First-principles data

| formula | case | functional | remark | shortest bond length from Yb to its first coordination sphere [Å] | maximum distance from Yb to its first-shell neighbors [Å] | out-of-plane strain ε⊥ for the (001) orientation [%] |
|---|---|---|---|---|---|---|
| NaCl-type YbSe | +3% biaxial strain in the (001) plane | DFT (PBEsol) | doubtful | 2.880 | 2.984 | -0.603 |